Q: What does HISS give for Re incorporated on the Hf sublattice (ReHf) in monoclinic hafnium dioxide (P2_1/c) (M_tot = 1 μ_B at q = +2, M_tot = 2 μ_B at q = +1) (remark: this method missed its lab check)?
A: The transition level above valence band (+2/+1) is 2.10 eV and the transition level below conduction band (+2/+1) is 4.47 eV.